With PBEsol, we obtain for the (110) MnFe₂Si surface in Fm3̄m (5.8 Å thick layer) (remark: doubtful) a net magnetization of 0.41 Bohr magnetons per atom.